{"compound": "Cr3GaB4", "space_group": "No. 47", "method": "GGA-PBE", "theoretical band gap [eV]": 0.0}
{"compound": "Ti2Pt2S7Se", "space_group": "No. 8", "system": "lattice fixed to that of Sn2Pt2S7Se", "method": "GGA-PBE", "mean distance to the nearest neighbour [Å]": 2.382, "mean distance from the Ti site to its 6 nearest neighbours [Å]": 2.549}
{"compound": "CrHfC2", "space_group": "R-3m", "system": "on the lattice of CrNbC2", "method": "GGA-PBE", "mean distance to the nearest neighbour [Å]": 2.124, "mean distance from the Hf site to its 6 nearest neighbours [Å]": 2.238}
{"compound": "BAlN2", "space_group": "No. 123", "method": "LDA", "remark": "doubtful", "density of states within about 0.2 eV of the Fermi level [states/eV per atom]": 0.052}